Computed values

Crystal; Case; Functional; Remark; Result
a-InGaZnO4 obtained at a quenching rate of 3 K ps⁻¹; Ga atom (bonded to 4 O at 1.84 to 1.94 Å), defect-free, quenched sample 4; r2SCAN; "such values missed their lab check; a learned potential made the glass"; "⁷¹Ga C_Q 17.1 MHz; quadrupolar asymmetry parameter η_Q 0.46"
amorphous In-Ga-O with In:Ga = 3:1; "Ga atom (bonded to 5 O; 2.77 Å from the defect) at interstitial H (charge -1; as H on metal; nearest metals In at 1.8 Å, In at 1.9 Å, Ga at 2.8 Å, Ga at 3.0 Å and Ga at 3.7 Å)"; HSE06 on r2SCAN geometries; "such values missed their lab check; a learned potential made the glass; usually not the lowest form at this charge"; ⁷¹Ga C_Q 17.3 MHz
amorphous InGaZnO_x (In/Ga/Zn molar ratio 2/1/1); Ga atom (bonded to 5 O at 1.83 to 2.25 Å), defect-free, quenched sample 6; r2SCAN; "such values missed their lab check; a learned potential made the glass"; "⁷¹Ga C_Q 21.4 MHz; quadrupolar asymmetry parameter η_Q 0.36"
amorphous InGaZnO_x (In/Ga/Zn molar ratio 3/2/1); "Ga atom (bonded to 6 O; to 5 O without the defect; 3.34 Å from the defect) at interstitial H (charge -1; as a hydroxyl; nearest metals Ga at 2.4 Å, Zn at 2.6 Å, In at 2.7 Å, Ga at 2.8 Å and In at 2.9 Å)"; LAK on r2SCAN geometries; "such values missed their lab check; a learned potential made the glass; it may ionize in a larger cell; metals trap two of the electrons, and in HSE06 such forms are almost never as stable as charge +1"; ⁷¹Ga C_Q -10.1 MHz
non-crystalline Ga2O3; Ga atom (bonded to 5 O at 1.92 to 2.05 Å), defect-free, quenched sample 4; HSE06 on r2SCAN geometries; "such values missed their lab check; a learned potential made the glass; the sign means little, as η is near 1"; ⁷¹Ga C_Q -20.1 MHz
amorphous In-Ga-Zn oxide (In:Ga:Zn = 1:1:2); "Ga atom (bonded to 4 O; 3.47 Å from the defect) at an O vacancy (charge 0; the missing O was bonded to 2 In and 2 Zn; nearest metals Zn at 1.7 Å, In at 1.7 Å, In at 2.3 Å, Zn at 3.0 Å and Ga at 3.5 Å)"; HSE06 on r2SCAN geometries; "such values missed their lab check; a learned potential made the glass; the structure isn't a minimum in HSE06"; ⁷¹Ga C_Q 18.3 MHz
amorphous In-Ga-Zn oxide (In:Ga:Zn = 2:2:1); "Ga atom (with a share of the trapped electrons; neighbours O at 1.95, 2.03 and 2.03 Å; nearest metal Zn at 2.50 Å; 2.89 Å from the defect) at interstitial H (charge -1; as a hydroxyl; nearest metals Zn at 2.5 Å, In at 2.7 Å, In at 2.8 Å, Ga at 2.9 Å and Zn at 2.9 Å)"; LAK on r2SCAN geometries; "such values missed their lab check; a learned potential made the glass; it may ionize in a larger cell; metals trap two of the electrons, and in HSE06 such forms are almost never as stable as charge +1; includes a lasting rearrangement of the glass"; "⁷¹Ga C_Q -23.9 MHz; quadrupolar asymmetry parameter η_Q 0.76"